Computed values

r2SCAN gives NaNCO in R3m, rhombohedral (+2.4% biaxial strain in the (0001) plane) an energy relative to the unstrained structure of 1.802 meV per atom and an average in-plane normal stress (+ tensile, − compressive) of 0.978 GPa.

PBE predicts that ordered Sc0.5Ga0.5N in P3m1, trigonal (-1.5% biaxial strain in the (0001) plane) has an energy relative to the unstrained structure of 4.727 meV per atom and an average in-plane normal stress (+ tensile, − compressive) of -3.811 GPa.